DFT results

When a substitutional Nb dopant in c-Si (charge -1, spin 1, about Td symmetry, nucleus: Si with 3 Si at 2.34 Å and 1 Nb at 2.50 Å, 2.5 Å from the atom with the most spin, mean of 4 alike) is calculated with DD-PBE0 on HSE06 geometries, the N↑ − N↓ in the atom's Voronoi cell is 0.050 electrons.
We ran hybrid DFT (HSE06) on a vacancy of C next to a vacancy of Si in 3C-SiC (space group F-43m) (3C polytype, charge 0, spin 1, about C3v symmetry, nucleus: Si with 4 C at 1.88 to 1.89 Å, 4.65 Å from the atom with the most spin, mean of 3 alike) and found that its N↑ − N↓ in the atom's Voronoi cell is 0.003 electrons, its PAW-sphere p spin population of the atom is 0.001 electrons and its d-orbital spin population in the atom's PAW sphere is 0.001 electrons.